Computed values

* F6 Sr1 Zr1 in Cmme, No. 67, point defect S_F, 8m site at (0, 0.08, 0.15): r2SCAN with HSE06 band edges (remark: further charges may be stable) emission FWHM at 300 K for electron capture in charge state 0 0.80 eV
* chalcopyrite ZnSnP2 in I-42d, No. 122, (110) slab, P termination above ZnSn: r2SCAN unoccupied surface-state depth (Ec − Ess) 0.41 eV, scalar surface stress ½ Tr f (positive if tensile) 0.5 N/m